Calculated properties

Cs4BiAsO5 (space group Cm) / HSE06+BSE / median optical transition energy E_med 7.426 eV
CaNbVO6 (space group Cm) / Hartree-Fock / median optical transition energy E_med 17.75 eV
Pd2PtZn2O8 (space group C2/m) / DFT-r2SCAN / median optical transition energy E_med 4.116 eV
BaSc2Te4O12 (space group P-1), uniaxial strain ∥ [100]: -1.2% / DFT-PBEsol / median optical transition energy E_med 6.778 eV / E_strain 0.511 meV atom⁻¹ / uniaxial tensile stress (negative in compression) -0.802 GPa